First-principles data

With transition-state theory on r2SCAN+rVV10 (no better than guessing on published processes), we obtain for the initial uptake of bis(ethylcyclopentadienyl)ruthenium after the inhibitor 3-hexyne (100 Pa; a layer with a one-molecule gap in each cell wherever it stays) on bare Ru(0001) versus methylated amorphous SiO2 (a model of SiOCH), with 2.8 Si-CH3 and 1.4 OH per nm² (precursor at 10 Pa) (remark: this method missed its lab check on sticking probabilities; first steps on ideal surfaces, not a film's selectivity; one patch of a glass that a learned potential made; the slab may have a lower form; this approach missed its lab check on selectivity; uptake on Ru(0001) is rough; uptake on SiOCH may be too high) a log10 of the ratio of the uptake rate on Ru(0001) to that on SiOCH at 250 °C of 14.1 and a log10 of the ratio of the uptake rate on Ru(0001) to that on SiOCH at 350 °C of 10.9.